Calculated properties

r²SCAN+rVV10 on a learned potential's paths predicts that migration of the Se interstitial in cubic Cd8Te7Se [F-43m, no. 216] (path: the easiest) has an activation energy for migration of 0.42 eV.